Calculated properties

formula; symmetry; system; method; remark; E_surf [J m-2]
Zn2InPN4; No. 31; (230)-oriented surface; r2SCAN; -; 1.44
K2SnTe3; No. 2; (210)-oriented surface; r2SCAN; perhaps lowered by a distortion; 0.14
CsCl-type MgAg; -; (211)-oriented surface; r2SCAN; -; 1.07
orthorhombic CaNbO3; -; (210)-oriented surface; r²SCAN+rVV10; -; 1.63
Hf3Cu4Si2; No. 189; (11-20)-oriented surface; r2SCAN; -; 2.25
Sr2GeN2; P42/mbc; (001) surface; r2SCAN; -; 0.52
VS3; P21/m; (102) surface; r²SCAN+rVV10; may be polar; 0.44
Ba4InI3; No. 221; (310)-oriented surface; r²SCAN+rVV10; -; 0.46